Sn₄TiS₅Se₅, neutral antisite S on the Se sublattice (S(Se)) (site 5 of 5) in a sheet, periodic cell with 30 atoms / HISS / electron affinity (EA): 5.49 eV
Ti2NbIn (space group Cmcm) / PBEsol / lowest ω_opt(Γ) (< 0 if imaginary): 72.86 1/cm
La8As3PSe4 (space group R-3m), neutral P-on-As antisite, 32-atom cell / r²SCAN / average DOS within approximately ±0.4 eV of the Fermi level: 0.422 states/eV per atom
Zr₂TiSi₂ (zirconium titanium silicide) (space group P4/mbm) / GAM (remark: doubtful: it includes the strain energy of another functional's geometry) / ΔEf: -1.04 eV/atom
CuO (copper oxide) (space group P4₂/mmc), substitutional Pb impurity at the Cu site (Pb(Cu)), x_Pb = 12.5% / PBEsol+DMFT / largest long-lived d-shell local moment in the paramagnetic state: 0.717 μ_B / largest unscreened (instantaneous) d-shell local moment: 0.936 μ_B
C15 Al₂Pu, substitutional La impurity at the Pu site (La(Pu)), 1-in-16 replacement / PBEsol+D3(BJ)-ATM (remark: doubtful: the moment doesn't fit the electron count, so bands are partly filled on this k-mesh) / net spin magnetisation per cell: 5.117 μ_B / largest local spin magnetic moment μ_spin: 4.819 μ_B
AlIn₃N₂P₂ (space group P3m1), neutral P vacancy (V(P)) (next to 3 Al and 1 In), periodic cell with 32 atoms / PBEsol / average DOS within approximately ±0.4 eV of the Fermi level: 0.158 states/eV per atom
Mg₂LaZn₄ intermetallic (space group I4/mmm), (100) surface plane, film thickness 10.4 Å / PBEsol+D3(BJ) (remark: doubtful: it includes the strain energy of another functional's geometry) / specific surface energy: 1.55 J/m²
Sc₃HfAl₈ intermetallic (space group P3m1), neutral interstitial C atom (Cᵢ), supercell size: 36 atoms, reference: pure elements / r²SCAN / ΔEf: 1.49 eV
TiPtS4 (space group P-3m1), Ta substituting for Ti, 1 in 4 / LDA / average DOS within approximately ±0.4 eV of the Fermi level: 0.298 states/eV per atom
Fr₂TlRhF₆ (francium thallium rhodium fluoride) (space group Fm3̄m), (110) surface plane, film thickness 6.5 Å / r²SCAN / specific surface energy: 0.26 J/m²
Ti₃RuZn₂ intermetallic, thin (101)-oriented layer, approximately 9 Å thick, {310} in cubic notation / HSE12s / average DOS within approximately ±0.2 eV of the Fermi level: 0.524 states/eV per atom
NiVO₄ (nickel vanadium oxide) (space group C2/m), (001) surface plane, film thickness 6.0 Å / r²SCAN+rVV10 / ionization energy: 7.05 eV
Pt3Ni4 (space group R3m), (11-20) surface, 4.0 Å film / r²SCAN / average nearest-neighbour interatomic distance: 2.451 Å / film thickness t from the outermost nuclear positions: 2.613 Å / minimum interatomic distance: 2.210 Å
V4GeSiN2 (space group P-6m2), (11-20) surface, 5.9 Å film / HSE06 (remark: doubtful: it includes the strain energy of another functional's geometry) / specific surface energy: 1.98 J/m²
ordered Hf₀.₈₇₅Ti₀.₁₂₅C (space group P4/mmm), neutral Hf vacancy (V(Hf)) (site 4 of 4), supercell size: 32 atoms, reference: pure elements / HSE06 (remark: doubtful: it includes the strain energy of another functional's geometry) / ΔEf: 10.47 eV
rocksalt ScS (space group Fm3̄m), substitutional Nb impurity at the Sc site (Nb(Sc)), 1-in-16 replacement / SOGGA / average DOS within approximately ±0.4 eV of the Fermi level: 0.542 states/eV per atom
ZrHfS₂Se₂, ultrathin sheet / HISS+SOC (remark: doubtful) / electron affinity (EA): 4.85 eV
W2S3Te (space group C2/m), sheet, 2 layers / BEEF-vdW / harmonic average of the effective mass of holes over crystal directions: 0.765 m₀
HfCoNi₄ intermetallic (space group F4̄3m), substitutional Cu impurity at the Ni site (Cu(Ni)), 1-in-16 replacement / HISS / average DOS within approximately ±0.4 eV of the Fermi level: 0.349 states/eV per atom / spin polarization near EF: -13.87 % / net spin magnetisation per cell: 11.66 μ_B / largest local spin magnetic moment μ_spin: 1.898 μ_B
Cu4Al3 (space group R3m), (11-20) surface, 4.1 Å film / OFR2 / work function: 4.36 eV
Ba₄SrInAl₅ intermetallic (space group P6̄m2), substitutional La impurity at the Ba site (La(Ba)) (14-fold site), 1-in-12 replacement / optB88-vdW (remark: doubtful: it includes the strain energy of another functional's geometry) / substitutional energy: -0.18 eV
L12 Ni₃Ge (space group Pm3̄m), substitutional Sb impurity at the Ni site (Sb(Ni)), 1-in-24 replacement / r²SCAN+rVV10+SOC (remark: doubtful: the average over energy may be far from the value at the Fermi level itself, and can even change the other way) / average DOS within approximately ±0.4 eV of the Fermi level: 0.617 states/eV per atom
Ru₂IrCo intermetallic (space group P6̄m2), substitutional Ni impurity at the Ir site (Ni(Ir)), x_Ni = 25% / PBEsol / average DOS within approximately ±0.4 eV of the Fermi level: 1.125 states/eV per atom / spin polarization near EF: 0.76 % / largest local spin magnetic moment μ_spin: 0.920 μ_B
KHI₂ (space group I4/mcm) / LAK (remark: doubtful: it includes the strain energy of another functional's geometry) / ΔEf: -0.98 eV/atom
PdAu7Ag4 (space group P-1), neutral Ag-on-Au antisite (site 4 of 4), 24-atom cell / r²SCAN / average DOS within approximately ±0.4 eV of the Fermi level: 0.259 states/eV per atom
Fe₅Al₃ intermetallic (space group Cmmm) / HSE06 / net spin moment: 1.57 μB per atom
CdSn7O8 (space group Amm2), neutral Sn vacancy (site 3 of 5), 32-atom cell, from the pure elements / LDA (remark: doubtful: it includes the strain energy of another functional's geometry) / ΔEf: 2.88 eV
Ti₄Pb₂O₉F₂ (space group C2/m), neutral O vacancy (V(O)) (site 3 of 5), supercell size: 34 atoms, reference: pure elements / r²SCAN (remark: doubtful) / ΔEf: 5.64 eV
FeSeS (space group P2₁3), neutral antisite Se on the S sublattice (Se(S)), periodic cell with 24 atoms / HSE12s / calculated largest energy gap near the Fermi level: 2.216 eV / calculated HOMO-LUMO gap: 2.216 eV
YAuIn intermetallic (space group P31m), neutral antisite Au on the In sublattice (Au(In)), supercell size: 27 atoms, reference: pure elements / PBEsol / ΔEf: 0.00 eV
IrAlF6 (space group R-3), Rh substituting for Ir, 1 in 4 / PBEsol / substitutional energy: -1.06 eV